Calculated properties

We ran r²SCAN+U on MnInCrO4 in Imma and found that its electrons per atom (filled shells, Mn 3d) is 5.2, its band centre from the valence band top (filled shells, Mn 3d) is -2.17 eV, its electrons per atom (filled shells, In 5s) is 0.5, its band centre from the valence band top (filled shells, In 5s) is -5.49 eV, its electrons per atom (filled shells, In 5p) is 0.7 and its band centre from the valence band top (filled shells, In 5p) is -4.17 eV.